Simulation summary

compound	system	method	remark	result
amorphous Si3N4 with 4.3 NH2 and 4.3 NH per nm²	reaction N-H* + HfCpCl3 → N-Hf(C5H5)Cl2* + HCl (HfCpCl3 = trichloro(cyclopentadienyl)hafnium), 1.16 nm² cell, gas at 10 Pa	transition-state theory on ωB97M-V//r2SCAN+rVV10	r2SCAN+rVV10 missed its lab check on sticking probabilities; its edge-sharing tetrahedra may be unusually reactive; one patch of a glass that a learned potential made; the adsorbed by-product has given its proton to another atom; the slab has a lower form	log kb (base 10, backward reaction, s⁻¹) at 250 °C 10.5
InGaZnO₄ (amorphous, quench rate = 3 K/ps)	O atom (bonded to 2 Ga and 2 Zn at 1.91 to 2.14 Å), quenched, defect-free, sample ID 7	HSE06 on r2SCAN geometries	such values missed their lab check; a learned potential made the glass	electric quadrupole coupling constant C_Q of the O-17 nucleus 3.43 MHz
an O vacancy near the interface of amorphous HfO2 on amorphous InGaZnO4	0.7 Å into the amorphous InGaZnO4 from interface 1, at a site bonded to 1 Hf + 1 In + 1 Zn	HISS	one site in one model; shallow levels aren't counted; a nearby site is lower; a lower state of another sort isn't counted; a lower structure may be missing	equilibrium charge state for EF = E_VBM of a-InGaZnO₄ 2 e; defect charge state with the Fermi level at the conduction band edge of amorphous InGaZnO₄ 0.00 e
bare Ag(111) substrate	ordered monolayer of the thiol C18H38S (R-SH → RS* + ½ H2, R = octadecyl), 4.63 molecules/nm², 1 per cell	optB88-vdW on rev-vdW-DF2 geometries	not checked against measurements; noisy by about 0.05 eV	φ (uncoated substrate) 4.79 eV